{"formula": "W3VMn8", "sg": "P3m1", "case": "+2.4% biaxial strain in the (0001) plane", "xc": "r2SCAN", "strain perpendicular to the (0001) plane [%]": -2.018}
{"formula": "PtMn", "sg": "P4/mmm", "case": "+3% biaxial strain in the (100) plane, other dimensions held", "xc": "HSE03", "total magnetic moment per atom [Bohr magnetons per atom]": 0.00}
{"formula": "MgNi2O5", "sg": "Cmcm", "case": "spins alternating (110) planes", "xc": "r2SCAN", "mean density of states in a window of roughly ±0.4 eV centred on E_F [states/eV per atom]": 0.269, "max. atomic spin moment m_s [Bohr magnetons]": 1.212, "energy with respect to the ferromagnetically initialized state [meV per Ni atom]": -2.72}
{"formula": "ScPd2Ga4", "sg": "R-3m", "case": "-1% uniaxial strain along [11-20]", "xc": "HSE12s", "mean density of states in a window of roughly ±0.2 eV centred on E_F [states/eV per atom]": 0.292, "E_strain [meV per atom]": 0.533, "uniaxial stress (tension positive) [GPa]": -1.059}